Computed values

According to ωB97X-D3(BJ), the exchange reaction SnCl₂(g) + SiF₄(g) → SnClF(g) + SiClF₃(g) has a relative entropy ΔS of the singlet TS in step 1 of 2 at 298 K and 1 bar (separated reactants as zero) of -160.7 J/(mol K) and a zero-point energy contribution to the transition-state enthalpy relative to the separated reactants (singlet pathway, step 1 of 2) of 1.7 kJ/mol.

According to ωB97X-D3(BJ), the gas-phase ligand exchange Ir(hfac)(CO)2 + Zn(C2H5)2 → Ir(C2H5)(CO)2 + Zn(C2H5)(hfac) (hfac: hexafluoroacetylacetonate) has an activation entropy ΔS‡ at 298 K and 1 bar relative to the separated reactants, singlet path of -188.9 J/(mol K) and a zero-point vibrational energy contribution to the TS enthalpy relative to the separated reactants, singlet path of 0.7 kJ/mol.

According to ωB97X-D3(BJ), the gas-phase silylation Ir(hfac)(CO)2 + SiH4 → Ir(SiH3)(CO)2 + Hhfac (Hhfac: hexafluoroacetylacetone (enol), hfac: hexafluoroacetylacetonate) has a relative entropy ΔS of the singlet TS in step 1 of 2 at 298 K and 1 bar (separated reactants as zero) of -141.7 J/(mol K) and a zero-point energy contribution to the transition-state enthalpy relative to the separated reactants (singlet pathway, step 1 of 2) of 3.8 kJ/mol.

At the ωB97X-D3(BJ) level, the gas-phase oxidative addition IrCl3 + SiH2Cl2 → IrH(SiHCl2)Cl3 shows a triplet-path TS entropy, step 1 of 2, at 298 K and 1 bar with respect to infinitely separated reactants of -175.9 J/(mol K) and a zero-point energy contribution to the TS enthalpy, step 1 of 2, triplet path, relative to isolated reactants of 2.3 kJ/mol.

According to ωB97X-D3(BJ), the gas-phase protolysis IrHF5 + H2 → IrH2F4 + HF has a transition-state entropy at 298 K and 1 bar (relative to the separated reactants, doublet path, step 1 of 2) of -102.0 J/(mol K) and a zero-point contribution to the transition-state enthalpy (relative to the separated reactants, doublet path, step 1 of 2) of -0.9 kJ/mol.

At the ωB97X-D3(BJ) level, the reaction Sc(N(CH₃)₂)3(g) + Si₂H₆(g) → Sc(N(CH₃)₂)2(SiH₃)(g) + SiH₃N(CH₃)₂(g) shows a relative entropy ΔS of the singlet TS in step 2 of 2 at 298 K and 1 bar (separated reactants as zero) of -189.8 J/(mol K) and a zero-point energy contribution to the transition-state enthalpy relative to the separated reactants (singlet pathway, step 2 of 2) of 8.6 kJ/mol.

At the ωB97X-D3(BJ) level, the gas-phase ligand exchange MoO2Br2 + TiCl4 → MoO2BrCl + TiBrCl3 shows a relative entropy ΔS of the singlet TS in step 2 of 2 at 298 K and 1 bar (separated reactants as zero) of -171.9 J/(mol K) and a zero-point energy contribution to the transition-state enthalpy relative to the separated reactants (singlet pathway, step 2 of 2) of 1.8 kJ/mol.

At the ωB97X-D3(BJ) level, the exchange reaction TiBr₄(g) + Ga(CH₃)₃(g) → Ti(CH₃)Br₃(g) + Ga(CH₃)₂Br(g) shows a relative entropy ΔS of the singlet TS in step 2 of 2 at 298 K and 1 bar (separated reactants as zero) of -176.9 J/(mol K) and a zero-point energy contribution to the transition-state enthalpy relative to the separated reactants (singlet pathway, step 2 of 2) of 5.2 kJ/mol.